Simulation summary

compound & space group & functional & C$_{33}$ [GPa] & C$_{44}$ [GPa] & Poisson's ratio (Voigt–Reuss–Hill average) & polycrystalline longitudinal sound velocity [km s⁻¹] & polycrystalline transverse sound velocity [km s⁻¹] & elastic Debye temperature θ$_D$ [K] \\
\hline
WBa$_2$O$_4$ & #139 & HSE06 & 191.1 & 45.13 & 0.295 & 5.298 & 2.858 & 382.1 \\